DFT results

r2SCAN+rVV10 shifted to the HSE06 gap gives C18H24CuN12O10V2 (space group P-1) a 589 nm refractive index along an indicatrix axis inclined at 45° to b of 1.69, a refractive index n at 43° from [100] (λ = 589 nm) of 1.74 and a refractive index n for 589 nm light polarised at 17° to the c axis of 1.75. r2SCAN predicts that Zr2AlSi2 (space group C2/c) has an ε2^inter(3 eV) of 19 and an ε2^inter(5 eV) of 13. r2SCAN gives tetragonal Al2 Ir1 Rh1 (space group P4/mmm) a main component Vzz of the EFG tensor at Rh of -1.67 ×10²¹ V/m², an asymmetry parameter of the electric field gradient at Rh of 0.00, a main component Vzz of the EFG tensor at Al of 0.38 ×10²¹ V/m², an asymmetry parameter of the electric field gradient at Al of 0.87, an Al NQCC (absolute value) of 1.36 MHz and a highest pure quadrupole resonance frequency of aluminum of 0.367 MHz. r2SCAN gives tetragonal H2 O1 Sr1 V1 (space group I4/mcm) an elastic stiffness C11 of 186 GPa, an elastic stiffness C12 of 53.5 GPa, an elastic stiffness C13 of 45.2 GPa, an elastic stiffness C33 of 228 GPa, an elastic stiffness C44 of 64.6 GPa and an elastic stiffness C66 of 79.4 GPa. r2SCAN+rVV10 shifted to the HSE06 gap gives Tl4O3 (space group P21/m) a refractive index n (λ → ∞) of 2.86, a high-frequency dielectric constant ε∞ of 8.18, a refractive index at a wavelength of 589 nm of 3.55, a Δn(λ → ∞) of 0.051, a Δn(589 nm) of 0.222 and an absorption threshold for vertical transitions at α = 1 μm⁻¹ of 2.03 eV. r2SCAN predicts that Ca3PtAg2 (space group Cmmm) has a DOS at the Fermi level of 0.59 per eV per atom. r2SCAN gives Sr2Pd4GaSi3 (space group P-4m2) an avg. Bader vol. (Sr) of 17.4 Å³, an avg. Bader vol. (Pd) of 21.6 Å³, an avg. Bader vol. (Ga) of 15.9 Å³ and an avg. Bader vol. (Si) of 17.0 Å³. r2SCAN gives rhombohedral Ba2 Ca2 Mg15 (space group R-3m) an average QTAIM charge of Ba of 1.06 e, an average QTAIM charge of Ca of 1.16 e and an average QTAIM charge of Mg of -0.30 e. r2SCAN gives Sc2AgGa3 (space group Fmmm) a Sc 3d contribution to N(EF) in states per eV per Sc atom of 1.05, an Ag 4d contribution to N(EF) in states per eV per Ag atom of 0.10, a Ga 4s contribution to N(EF) in states per eV per Ga atom of 0.019 and a Ga 4p contribution to N(EF) in states per eV per Ga atom of 0.28. r2SCAN gives Ag3PtRh3O8 (space group C2/m) an avg. Bader vol. (Ag) of 22.1 Å³, an avg. Bader vol. (Pt) of 12.8 Å³, an avg. Bader vol. (Rh) of 12.0 Å³ and an avg. Bader vol. (O) of 11.1 Å³. r2SCAN predicts that TmFe6Sn6 (space group P6/mmm) has a ΔHf of -0.1 eV per atom. r2SCAN predicts that triclinic Co1 In2 (space group P-1) has an avg. Bader vol. (Co) of 14.6 Å³ and an avg. Bader vol. (In) of 20.5 Å³.